Simulation summary

MgSn2F6 in No. 14; r²SCAN; electron density of states mass 2.0 m_e; effective density of conduction states at 300 K 7.3e+19 per cm³; distance to the next conduction band 0.00 eV; hole mass 3.4 m_e; hole density of states mass 6.5 m_e; effective density of valence states at 300 K 4.2e+20 per cm³
Cs3YPu2Se6 in No. 12; r2SCAN+rVV10; electron density of states mass 19 m_e; effective density of conduction states at 300 K 2.1e+21 per cm³; distance to the next conduction band of its spin 0.00 eV; hole density of states mass 18 m_e; effective density of valence states at 300 K 1.9e+21 per cm³; distance to the next valence band of its spin 0.00 eV
C10H10N8O6S in No. 15; r2SCAN+rVV10; electron density of states mass 4.2 m_e; effective density of conduction states at 300 K 2.2e+20 per cm³; distance to the next conduction band 0.00 eV; hole mass 41 m_e; hole density of states mass 23 m_e; effective density of valence states at 300 K 2.8e+21 per cm³
C17H11IN6 in No. 9; r2SCAN+rVV10; electron density of states mass 7.3 m_e; effective density of conduction states at 300 K 4.9e+20 per cm³; distance to the next conduction band 0.00 eV; hole mass 5.9 m_e; hole density of states mass 9.8 m_e; effective density of valence states at 300 K 7.7e+20 per cm³
Cs3Tm11Te18 in No. 12; r2SCAN+rVV10; electron density of states mass 0.76 m_e; effective density of conduction states at 300 K 1.7e+19 per cm³; distance to the next conduction band 0.09 eV; hole mass 0.67 m_e; hole density of states mass 0.99 m_e; effective density of valence states at 300 K 2.5e+19 per cm³
Li4CoFeO6 in P1; r2SCAN+U; electron density of states mass 4.0 m_e; effective density of conduction states at 300 K 2e+20 per cm³; distance to the next conduction band of its spin 0.40 eV; hole mass 7.6 m_e; hole density of states mass 9.7 m_e; effective density of valence states at 300 K 7.6e+20 per cm³
SrTl2Po2 in No. 166; r2SCAN+rVV10; electron density of states mass 1.3 m_e; effective density of conduction states at 300 K 3.5e+19 per cm³; distance to the next conduction band 0.52 eV; hole mass 0.34 m_e; hole density of states mass 0.34 m_e; effective density of valence states at 300 K 4.9e+18 per cm³
VO(HPO4)·4H2O in No. 2; r2SCAN+U+rVV10; electron density of states mass 17 m_e; effective density of conduction states at 300 K 1.8e+21 per cm³; distance to the next conduction band of its spin 0.00 eV; distance to the conduction bottom of the other spin 0.75 eV; hole mass 7.3 m_e; hole density of states mass 6.7 m_e